Formula & Symmetry & Case & Method & Result \\
\hline
B2 RhAl & Pm-3m & +1% uniaxial strain along [110] & DFT-PBEsol & lowest optical phonon frequency at Γ (imaginary shown as negative) 277.1 cm^-1 \\
La2InSn & P4/mmm & - & PET-MAD-S 1.6 (machine-learned potential) & lowest optical phonon frequency at Γ (imaginary shown as negative) 48.74 cm^-1 \\
Ta8In & I4/mmm & on the lattice of Ta8Al & DFT-r2SCAN & lowest optical phonon frequency at Γ (imaginary shown as negative) 76.51 cm^-1 \\
FrCsPb2F6 & Fm-3m & -1.6% biaxial strain in the (111) plane & DFT-PBEsol & lowest optical phonon frequency at Γ (imaginary shown as negative) -65.67 cm^-1 \\
Hf4N4At3Br & Fmm2 & - & r²SCAN+D3(BJ) & lowest optical phonon frequency at Γ (imaginary shown as negative) 34.18 cm^-1 \\
K2SrSnS4 & I-42m & -4.5% biaxial strain in the (001) plane, other dimensions held & r²SCAN+D3(BJ) & lowest optical phonon frequency at Γ (imaginary shown as negative) 82.92 cm^-1; orientationally averaged electronic relative permittivity εr,∞ 4.629; isotropically averaged refractive index n(λ → ∞) 2.151; birefringence Δn (ne − no) 0.065 \\
ReRh2 & Cmcm & -2% biaxial strain in the (010) plane & SevenNet-0 (machine-learned potential) & lowest optical phonon frequency at Γ (imaginary shown as negative) 29.70 cm^-1 \\
ZrSi2-type HfSi2 & - & at 8 GPa & DFT-PBEsol & lowest optical phonon frequency at Γ (imaginary shown as negative) 128.1 cm^-1 \\
SrZrP2O8 & P-3 & - & HISS+SOC & lowest optical phonon frequency at Γ (imaginary shown as negative) -55.55 cm^-1 \\
Ga5AlP4As2 & P3m1 & - & GFN1-xTB (tight binding) & lowest optical phonon frequency at Γ (imaginary shown as negative) 33.21 cm^-1 \\
Sn2Ge2S3Se & Cm & +2% biaxial strain in the (001) plane & DFT-PBEsol & lowest optical phonon frequency at Γ (imaginary shown as negative) 52.39 cm^-1 \\
WNi3Cu2 & P4/mmm & - & PET-OMat-S (machine-learned potential) & lowest optical phonon frequency at Γ (imaginary shown as negative) 94.27 cm^-1 \\
CdIn2S4 & I-42m & +3% shear strain between [001] and [100] & DFT-PBEsol & lowest optical phonon frequency at Γ (imaginary shown as negative) 66.80 cm^-1 \\
RbK2NaBr4 & P2/m & on the lattice of RbK2NaI4 & DFT-r2SCAN & lowest optical phonon frequency at Γ (imaginary shown as negative) -55.01 cm^-1; orientationally averaged electronic relative permittivity εr,∞ 2.269; isotropically averaged refractive index n(λ → ∞) 1.506 \\
AgIn2AsS2 & I-4m2 & - & SevenNet-0 (machine-learned potential) & lowest optical phonon frequency at Γ (imaginary shown as negative) 32.12 cm^-1 \\
Lu3Ni2Au & P4/mmm & - & HISS & lowest optical phonon frequency at Γ (imaginary shown as negative) 44.63 cm^-1 \\
LaFBrI & R3m & - & SevenNet-l3i5+D3(BJ) (machine-learned potential) & lowest optical phonon frequency at Γ (imaginary shown as negative) 67.16 cm^-1 \\
Pd4S & P-421c & +2% uniaxial strain along [110] & DFT-HSE06 & lowest optical phonon frequency at Γ (imaginary shown as negative) 13.52 cm^-1 \\
hcp Ag & P63/mmc & - & DFT (LDA) & lowest optical phonon frequency at Γ (imaginary shown as negative) 71.97 cm^-1 \\
TiNiCuAl & F-43m & +1% biaxial strain in the (001) plane & HSE12s & lowest optical phonon frequency at Γ (imaginary shown as negative) 129.6 cm^-1 \\
TiPt6Pd & P4/mmm & - & EAM (force field) & lowest optical phonon frequency at Γ (imaginary shown as negative) 66.54 cm^-1 \\
KS8 & I4/mmm & - & MACE-MPA-0 (machine-learned potential) & lowest optical phonon frequency at Γ (imaginary shown as negative) -109.3 cm^-1 \\
Sc2SnO5 & Cmc21 & - & DFT-r2SCAN & lowest optical phonon frequency at Γ (imaginary shown as negative) -127.2 cm^-1 \\
CuIn3Sb2Te2 & P-4m2 & -3% uniaxial strain along [100] & DFT-PBEsol & lowest optical phonon frequency at Γ (imaginary shown as negative) 31.07 cm^-1 \\
BaSrCa2O2Te2 & P3m1 & +1.2% biaxial strain in the (0001) plane & r²SCAN+D4 & lowest optical phonon frequency at Γ (imaginary shown as negative) 48.83 cm^-1; orientationally averaged electronic relative permittivity εr,∞ 4.246; isotropically averaged refractive index n(λ → ∞) 2.061; birefringence Δn (ne − no) -0.022 \\
TmSc2O4I & P4/mmm & - & DFT-PBEsol & lowest optical phonon frequency at Γ (imaginary shown as negative) -35.00 cm^-1 \\
Ta4N3 & I4/mmm & - & DFT-PBEsol & lowest optical phonon frequency at Γ (imaginary shown as negative) 78.09 cm^-1 \\
Hf2ZrS3Se3 & P3m1 & at 1 GPa & r²SCAN+D3(BJ) & lowest optical phonon frequency at Γ (imaginary shown as negative) 21.97 cm^-1 \\
MgZrZn & P4/nmm & +3.6% biaxial strain in the (001) plane & PET-MAD-S 1.6 (machine-learned potential) & lowest optical phonon frequency at Γ (imaginary shown as negative) 62.34 cm^-1 \\
Cs2K2Mg4SbAs3 & I4mm & - & DFT-HSE06 & lowest optical phonon frequency at Γ (imaginary shown as negative) 50.29 cm^-1 \\
Na3Ba3AsSb2 & P-62m & - & DFT-PBEsol & lowest optical phonon frequency at Γ (imaginary shown as negative) 68.43 cm^-1 \\
antiperovskite Ba3SnO & - & - & DFT-HSE06 & lowest optical phonon frequency at Γ (imaginary shown as negative) 48.06 cm^-1 \\